DFT results

According to HSE06, Ge on Si's site next to a vacancy of Si in 4H-SiC in P63mc (on the hexagonal site of Si and the hexagonal site of Si, net spin 3 μB at charge -1 and 2 μB at charge -2, in a metastable form at charge -2) (remark: the spin is unsure; the pair isn't bound at some charges) has a transition level ε(−/2−) measured from the VBM of 2.49 eV and a transition level ε(−/2−) measured down from the CBM of 0.65 eV.

According to HSE06, a near-interface Si dangling bond (three N neighbours) with an extra H, Si3N4 on polar-face GaN (GaN(000-1)/a-Si3N4, N face, interface 2, distance 5.1 Å into a-Si3N4) (remark: one site in one model) has a total spin magnetic moment (q = 0) of 0.00 Bohr magnetons.

At the PBEsol on r²SCAN geometries level, solute Pt atoms in NbSi2 in P6222 (Δμ_i ≤ 0 and vacancy E_f ≥ 0 as the only bounds on the rich limits, no limits from other compounds) (remark: not checked against measurements) shows an activation energy for interstitial diffusion at equilibrium under Nb-rich conditions, referenced to the most stable site of 3.95 eV and an activation energy for interstitial diffusion at equilibrium under Si-rich conditions, referenced to the most stable site of 4.24 eV.

According to HSE06-D3(BJ)//r²SCAN+rVV10 with a ωB97M-V cluster correction, the etch step (*Ge)GeF3 + *Ge-F → *Ge + *Ge + GeF4(g) (GeF4 leaving, with a neighbour's F; once the site has reacted with 2 F2) on Si0.5Ge0.5(100)-(2×1), with one F on each dimer atom (1.22 nm² cell) (remark: not checked against measurements; one random arrangement of the alloy) has a reaction energy to the adsorbed products, before desorption of 1.38 eV.